First-principles data

CuMnHf4 [P4/mmm], +1% [100] uniaxial strain, lateral dimensions fixed / DFT-PBEsol / mean distance to the nearest neighbour: 2.769 Å / shortest distance from Cu to its first shell of neighbours: 2.821 Å / longest distance from Cu to its first shell of neighbours: 3.185 Å
Pt2TiS5Se [Cm], +1.5% [100] uniaxial strain, lateral dimensions fixed / r2SCAN+D3(BJ) / mean distance to the nearest neighbour: 2.383 Å / shortest distance from Ti to its first shell of neighbours: 2.341 Å / longest distance from Ti to its first shell of neighbours: 2.609 Å
Nb3VO10 [P1], +1.6% biaxial strain in the (001) plane, other dimensions held / DFT-r2SCAN / mean distance to the nearest neighbour: 1.818 Å / shortest distance from Nb to its first shell of neighbours: 1.770 Å / longest distance from Nb to its first shell of neighbours: 2.352 Å
Al2CuO4 spinel, -0.5% strain applied along the [001] axis / DFT-r2SCAN / mean distance to the nearest neighbour: 1.913 Å
CdZn4Lu6Si [Cmmm], at the lattice parameters of Sc6Zn4CdSi / DFT-r2SCAN / mean distance to the nearest neighbour: 2.838 Å / mean distance from the Lu site to its 14 nearest neighbours: 3.096 Å
LaRuC2 [Cmcm], +1.5% shear strain between [001] and [100] / DFT-r2SCAN / mean distance to the nearest neighbour: 1.880 Å / shortest distance from Ru to its first shell of neighbours: 2.135 Å / longest distance from Ru to its first shell of neighbours: 2.171 Å
GeSb2Te4, ultrathin sheet, -2% uniaxial strain along the shortest lattice vector / DFT-PBEsol / mean distance to the nearest neighbour: 2.932 Å / height between the outermost atoms: 10.99 Å / shortest distance from Ge to its first shell of neighbours: 2.775 Å / longest distance from Ge to its first shell of neighbours: 2.801 Å / transverse strain in the plane: 0.473 %
Pt2NiAg3 [C2/m], on the lattice of Pt2NiCu3 / DFT-r2SCAN / mean distance to the nearest neighbour: 2.548 Å / mean distance from the Ag site to its 12 nearest neighbours: 2.622 Å